Simulation summary

* CrNa$_2$ScSe$_4$ (P2/m), parallel spin configuration: GGA-PBEsol cell parameter a 6.534 Å, b 3.803 Å, unit-cell parameter c 7.214 Å, ρ 4.466 g/cc, mean nearest-neighbour distance 2.675 Å
* Zr5Tl (Cmmm): r²SCAN cell parameter a 4.461 Å, b 13.93 Å, unit-cell parameter c 4.416 Å, ρ 7.995 g/cc, mean nearest-neighbour distance 3.139 Å, min. Zr–1NN distance 3.139 Å